Simulation summary

With DFT-r2SCAN, we obtain for a Si dangling bond (backed by two N and one O) with added O near the interface of Si2N2O on Si(001) (3.4 Å into the amorphous Si2N2O from interface 2) (remark: one site in one model; shallow levels aren't counted; a lower structure may be missing; the passivant also bonds to other atoms) a stable charge across the gap of Si of -1 e.
Calculations on gaseous GeO2 (name: germanium dioxide) with binary-encounter-Bethe (BEB) theory on G0W0 levels//ωB97X-D3(BJ) (remark: not checked against measurements) yield a total electron-impact ionization cross section at 15 eV of 0.566 Å², a total electron-impact ionization cross section at 20 eV of 1.91 Å², a total electron-impact ionization cross section at 30 eV of 3.79 Å², a total electron-impact ionization cross section at 50 eV of 5.53 Å², a total electron-impact ionization cross section at 70 eV of 6.05 Å² and a total electron-impact ionization cross section at 100 eV of 6.07 Å².
Calculations on the reaction Ba(py)* + pyridine(g) → Ba(py)2* (py = pyridine) at a top Ba atom (originally bonded to 7 F) on (111) facet of BaF2 (lateral cell area of 1.48 nm²) with HSE06-D3(BJ)//r²SCAN+rVV10 (remark: not checked against measurements; a state may be metastable) yield a reaction energy of the ligand's uptake of -0.55 eV.
With DFT-r2SCAN, we obtain for Zn2SnO4 (P4122) with Sb on 3.12% of the Zn sites (7.7×10²⁰ cm⁻³) (periodic array of neutral dopants, site beside 4 O, at the undoped r2SCAN lattice, site symmetry 2, no spin-orbit coupling) (remark: the same calculation in HSE06 missed its lab check) an optical effective mass of the electrons of 0.441 m_e and a unscreened plasma energy of 1.55 eV.
With LAK ΔSCF on r²SCAN geometries, we obtain for an O atom (neighbours In at 2.05 Å (which has 4 O), In at 2.28 Å (6 O), In at 2.29 Å (6 O), In at 2.56 Å (7 O); 3.61 Å from the defect) at an O vacancy holding two H (charge 0; as two H on metals; the missing O was bonded to 3 In and 1 Ga; nearest metals In at 1.9 Å, In at 2.1 Å, Ga at 2.4 Å, In at 2.5 Å and In at 3.9 Å) in a-In-Ga-O (cation ratio In:Ga = 1:1) (remark: not checked against measurements; a learned potential made the glass) a core-level O 1s binding-energy shift (relative to its element's mean in the defect-free film) of -0.43 eV.
With rev-vdW-DF2, we obtain for N2O* → NO* + N* on Rh(111) precovered with 9.9 O/nm² (simulation cell of 1.01 nm² in the surface plane) (remark: this method missed its lab check on clean surfaces' barriers; the barrier may be far too high, as the path may not begin at the reactant's lowest pose; the layer rearranges into a higher form than its reference, and a lower one may exist; the search may have missed a lower arrangement of the layer; the saddle is mainly another motion than the bond's breaking; it binds differently on the clean surface) an energy of the transition state less that on the clean surface, both relative to the gas of 1.66 eV.
Calculations on Al_5 adsorbed on TMS-functionalized α-cristobalite SiO2(101) (2.4 O-TMS and 2.4 OH groups per nm²) (lowest-lying isomer found, unreacted with the support) with DFT-PBEsol (remark: the same calculation in r2SCAN+rVV10 missed its lab check; may include a change of the surface itself; an atom lies within the surface; includes the cost of raising sunken adatoms to the surface; rests on an intact structure that is metastable against reacting with the surface) yield a binding energy per atom against isolated adatoms (positive if bound) of 1.28 eV and an energy to detach one atom as an isolated adatom of 1.87 eV.
With transition-state theory on r²SCAN+rVV10, we obtain for the reaction Si-O + HCl → Si-Cl + H-O of one molecule with one Si-O bond in Si40O70 model of amorphous SiOₓ with x = 1.75 (one representative reaction site, 1.62 Å bond, target Si linked to 3 O and 1 Si, leaving-group O linked to 2 Si at 156° to that bond) (remark: not checked against measurements; the glass is a bond-switching model; rough, as the saddle's unstable mode wasn't resolved; no tunnelling or back reaction) a log10 of the prefactor in s⁻¹ (including the zero-point term, 900 °C) of 12.5.